First-principles data

Formula; Symmetry; System; Functional; Work function [eV]
Mo2CoNi2Si4 (10-10) surface; No. 164; 6.5 Å film; DFT (r2SCAN); 4.7
Zr5Mo; P4/mmm; (101) surface, 6.4 Å film; DFT (LDA); 3.6
Ti2CuAl4 (11-20) surface; No. 160; 5.6 Å film; WC; 3.6
Ca2Ni2Ge; -; (100) thin film, about 9 Å thick (on the ordered crystal's own axes), with Ba for the outermost Ca; DFT-PBEsol; 2.0
Ag2Al; P21/m; (010) surface, 10.4 Å film; hybrid DFT (HSE06); 4.1
YCuP; -; (11-20) film, about 8 Å thick (on the ordered crystal's own axes), with Au for the outermost Cu; hybrid DFT (HSE06); 4.5
Fe7Co2 (0001) surface; No. 164; 14.6 Å film; r2SCAN+rVV10; 3.7
W5RuPt4; P4/mmm; (101) surface, 10.8 Å film; DFT (r2SCAN); 4.9
SrMg2SnSi (100) surface; No. 107; 9.2 Å film; DFT (r2SCAN); 3.3
MgYPd; -; (001) thin film, about 13 Å thick (on the ordered crystal's own axes); hybrid DFT (HSE06); 3.1
ScZr4N5; -; (110) film, about 10 Å thick ({210} on the underlying cubic axes); DFT-PBEsol; 2.5
oP10-FeB4 (001) surface; -; 6.0 Å film; DFT-PBEsol; 5.4
HfSnS2; R-3m; (10-10) surface, 10.0 Å film; DFT (r2SCAN); 4.5
Ga5AlN3As3 (10-10) surface; No. 157; 16.0 Å film; DFT-PBEsol; 4.3
La3Au4Sn2 (010) surface; No. 12; 9.4 Å film; HSE03; 3.5
BaRuPF; P4/nmm; (101) surface, 11.2 Å film; DFT-PBEsol; 3.7